potassium copper cobalt hydride K2CuCoH6, (11-20)-oriented film, roughly 11 angstroms thick, using the ordered phase's crystallographic axes
functional: PBEsol
conduction band minimum below the vacuum level: 2.13 eV

(100)-oriented intermetallic Au3Ag surface in #139, 4.1 Å slab
functional: mBEEF
remark: doubtful
electron work function: 5.08 eV

intermetallic Au2Ag3, (0001)-oriented film, ~12 Å slab cut parallel to the {111} planes of the cubic parent structure
functional: r²SCAN
electron work function: 4.63 eV

V9Te5Se3 in P1
functional: MACE-MPA-0 (machine-learned potential)
enthalpy of formation: -0.42 eV per atom

strontium silver zirconium sulfide Sr2Ag2ZrS5 in #12
functional: HSE06
calculated largest E_g near the Fermi energy: 1.161 eV
calculated ε(lowest unoccupied) − ε(highest occupied): 1.161 eV

(001)-oriented intermetallic Pd3CuZn surface in #63, 6.1 Å slab
functional: HSE06
electron work function: 4.81 eV

intermetallic PdAu2Ag5 in #55, Ni replacing Ag (site 1 of 3), dopant: Ni, 5%
functional: r²SCAN
density of states within about 0.4 eV of the Fermi energy: 0.326 states/eV per atom

intermetallic Hf3Pd12Ag in #123, neutral missing Pd atom (site 2 of 5), pure-element reservoirs, 32-atom supercell
functional: PET-OMAD-S (machine-learned potential)
formation energy E_f: 1.52 eV

intermetallic MgCdGa7 in #44
functional: PBEsol
average distance from Ga to its 12 nearest neighbors: 2.953 Å

W2O3I2Br2 in P1
functional: r2SCAN+rVV10
cell volume per atom: 24.5 Å³/atom

(110)-oriented intermetallic NbCo2Cu surface in #225, 10.2 Å slab
functional: HSE06
density of states within about 0.2 eV of the Fermi energy: 0.465 states/eV per atom

zirconium niobium vanadium germanide ZrNbV2Ge2 in #99, Hf replacing Nb, 1 of 4 replaced
functional: SCAN
remark: doubtful: it includes the strain energy of another functional's geometry
energy of substitution: -0.38 eV

ScIn2AlO6 in R3, neutral In-on-Al antisite, 40-atom cell
functional: r²SCAN
average outward relaxation of the first-neighbor shell around the defect: 0.179 Å
maximum host-atom displacement Δr_max: 0.217 Å

cesium mercury fluoride Cs2HgF6 in #225, (110) surface plane, 6.4 Å slab
functional: r²SCAN
mean nearest-neighbor separation: 2.270 Å
slab thickness between the outermost nuclei: 5.794 Å
closest atom–atom distance: 1.953 Å

CaYAuGe in F-43m
functional: TASK
density of states within about 0.2 eV of the Fermi energy: 0.185 states/eV per atom
average band velocity magnitude at E_F: 4.771 10⁵ m/s

intermetallic Pt3Cu7 in #2, neutral missing Cu atom (site 1 of 4), 30-atom supercell, Pt-rich conditions
functional: r²SCAN
formation energy E_f: 1.15 eV

Y2Ni4ZnGe3 in C222, Cu substituting for Ni (site 2 of 3), 1 in 12
functional: r2SCAN+rVV10
remark: doubtful: it includes the strain energy of another functional's geometry
energy of substitution: 0.35 eV

FePdNi3 in P-1
functional: HSE06
calculated band gap E_g: 0.00 eV

(110)-oriented intermetallic NbWMo surface in #12, 7.8 Å slab
functional: PBEsol
specific surface energy: 3.43 J/m^2

Ca8As5P in #82, Ge replacing As (site 1 of 2), 1 of 10 replaced
functional: TM
density of states within about 0.4 eV of the Fermi energy: 0.480 states/eV per atom

(10-10)-oriented chromium monogermanide surface in #191, 10.0 Å slab
functional: HSE06
electron work function: 4.37 eV

nickel antimonide Ni3Sb in #223, neutral O interstitial, supercell size: 32 atoms
functional: r2SCAN+rVV10
remark: doubtful: the average over energy may be far from the value at the Fermi level itself, and can even change the other way
density of states within about 0.4 eV of the Fermi energy: 0.869 states/eV per atom

rubidium gold oxide Rb7Au5O2 in #71, neutral missing Au atom (10-fold site), pure-element reservoirs, 28-atom supercell
functional: GAM
remark: doubtful: it includes the strain energy of another functional's geometry
formation energy E_f: 1.90 eV

(110)-oriented intermetallic Ag2Cu3Al8 surface in #65, 6.8 Å slab
functional: r2SCAN+SOC
remark: doubtful
density of states within about 0.2 eV of the Fermi energy: 0.353 states/eV per atom